DFT results

We ran HSE06 on Cs2HgU3S8 in Cm and found that its calculated minimum direct energy gap is 1.17 eV. We ran r2SCAN on Y2AsO in R-3m (remark: metallic, and in good metals electrons carry most of the heat) and found that its Pugh's ratio B/G is 1.79, its speed of sound (longitudinal) is 5.59 km/s, its transverse elastic wave velocity vt is 3.16 km/s, its average speed of sound is 3.51 km/s, its θ_Debye is 393 K and its κL,min is 0.93 W/(m K). We ran r2SCAN on LaCoZn2Ga in P4/mmm and found that its bare conduction-electron plasma energy Ep is 2.93 eV, its lowest bare plasma energy over all polarisations is 2.85 eV, its first (lowest) plasmon energy is 13.15 eV, its solar absorptivity of the opaque material is 51 %, its T_vis of a 10 nm film is 24 % and its hyperbolic spectral bandwidth Δ(ħω) is 0.00 eV. We ran r2SCAN on Zr2CuIn3 in Cm and found that its Re(ε) at 633 nm is 5.6 and its dielectric loss factor ε″ at 633 nm wavelength is 17. When Ba3Sb4 in Fdd2 is calculated with r2SCAN+rVV10, the first-neighbor distance r(Sb–Sb) is 2.84 angstrom and the distance between the nearest barium and antimony atoms is 3.53 angstrom. We ran r2SCAN on ordered IrGa0.8Al0.2 in P4/mmm and found that its principal EFG component Vzz at the Al site is 0.12 ×10²¹ V/m², its EFG asymmetry parameter η at the Al site is 0.00, its unsigned quadrupole coupling constant (QCC) of Al is 0.432 MHz and its Al NQR frequency ν_NQR (highest line) is 0.130 MHz. We ran r2SCAN on BiSc3(BO3)4 in R32 and found that its number of electrons in occupied 2p states per B atom is 1.0, its occupied B 2p band centre relative to the VBM is -4.56 eV, its number of electrons in occupied 2p states per O atom is 5.0 and its occupied O 2p band centre relative to the VBM is -2.88 eV. We ran r2SCAN on Sn2NiBa in Cmcm (remark: metallic, and in good metals electrons carry most of the heat) and found that its Pugh's ratio B/G is 1.81, its speed of sound (longitudinal) is 3.85 km/s, its transverse elastic wave velocity vt is 2.17 km/s, its average speed of sound is 2.41 km/s, its θ_Debye is 242 K and its κL,min is 0.52 W/(m K). When Mn2VTa3 in P4/mmm is calculated with r2SCAN, the V-site μ_spin magnitude (incl. SOC) is 0.65 Bohr magnetons. We ran HSE06 on Cs2KCrCl6 in Fm-3m and found that its calculated minimum direct energy gap is 4.31 eV. When RhAl4 in C2/c is calculated with r2SCAN, the V/N is 15.9 Å³/atom. When Sn2InSc3 in C2/c is calculated with r2SCAN, the distance between the nearest scandium and indium atoms is 2.96 angstrom and the distance between the nearest scandium and tin atoms is 2.98 angstrom.